Calculated properties

DFT-HSE06 gives a Ga vacancy with added H near the interface of Si3N4 on the polar faces of Al0.25Ga0.75N (3.2 Å into the Al0.25Ga0.75N from interface 1, the metal face, (0001), of Al0.25Ga0.75N against Si3N4) (remark: one site in one model; shallow levels aren't counted; the defect moves or rebonds away from this site; includes a wider rearrangement of the stack; a broken-symmetry spin state) a stable charge state at the VBM of Al<sub>0.25</sub>Ga<sub>0.75</sub>N of 4 e and a charge state with the lowest formation energy for E<sub>F</sub> at the CBM of Al<sub>0.25</sub>Ga<sub>0.75</sub>N of -2 e.